Computed values

We ran r2SCAN+D3(BJ) on Br2 I2 Ti1 (Cmmm) and found that its formation energy is -1.29 eV/atom. When In1 N1 Zr2 (R3m) is calculated with RPA@r2SCAN, the formation energy is -1.14 eV/atom. We ran AM05 on Ge1 Ta1 (P2₁3) (remark: doubtful: it includes the strain energy of another functional's geometry) and found that its formation energy is -0.37 eV/atom. When Fe4 Nb1 Ta4 V3 (P2/m) is calculated with HSE06, the formation energy is 0.27 eV/atom. When Li2 Lu2 Pd2 Si1 Sn1 (R3m) is calculated with HSE06, the formation energy is -0.85 eV/atom. When C1 Mo1 Pb1 Ti1 (P6₃mc) is calculated with rev-vdW-DF2 (remark: doubtful: it includes the strain energy of another functional's geometry), the formation energy is -0.25 eV/atom. We ran PET-MAD-S 1.6 (machine-learned potential) on C3 Ge4 Si6 Ta1 (R3m) and found that its formation energy is 0.29 eV/atom. When Ba2 Mg1 Sr1 Te4 (P2/m) is calculated with PBEsol, the formation energy is -1.47 eV/atom. When Ba2 C6 Ir1 (Fm-3m) is calculated with MACE-MPA-0 (machine-learned potential), the formation energy is 1.22 eV/atom. We ran HSE06 on Cr2N (I41/amd) (remark: doubtful: it includes the strain energy of another functional's geometry) and found that its formation energy is 0.47 eV/atom. As measured, Cr2N (P-31m) has a formation enthalpy of -27.3 kcal/mol (298 K). When Cu5 F8 In1 (R-3m) is calculated with SevenNet-l3i5 (machine-learned potential), the formation energy is -1.35 eV/atom. When Fe4 Re1 Y1 (F-43m) is calculated with BEEF-vdW, the formation energy is 0.14 eV/atom. We ran PBEsol on Au5 Ni1 (P2/m) and found that its formation energy is 0.06 eV/atom. When Al3 Ga1 O8 Tl1 (Cm) is calculated with WC (remark: doubtful: it includes the strain energy of another functional's geometry), the formation energy is -2.13 eV/atom. When Ga2 Ir2 Mg1 Ni1 Zr3 (Amm2) is calculated with HSE06, the formation energy is -0.80 eV/atom. We ran HSE06 on Al5 Cu2 Ni1 Pt2 (Cm) (remark: doubtful: it includes the strain energy of another functional's geometry) and found that its formation energy is -0.70 eV/atom.